## C2ClNO (P-1)
N12-SX results
calculated minimum direct band gap: 5.177 eV

## Co3V2 (Cmcm)
AM05 results
remark: doubtful: it includes the strain energy of another functional's geometry
formation energy from the elements: -0.13 eV per atom

## AlAgSr (P-62m)
HSE06 results
electronic density of states near the Fermi level (within about 0.2 eV): 0.467 states/eV per atom

## Pd4Al3Ga3 (Pm), Pm order with 61% unlike pairs
PET-OMAD-S (machine-learned potential) results
lowest Γ-point phonon frequency excluding acoustic modes (imaginary reported as negative): 62.94 cm⁻¹